Simulation summary

SnWMoS6, sheet / DFT (PBEsol) / EA: 5.41 eV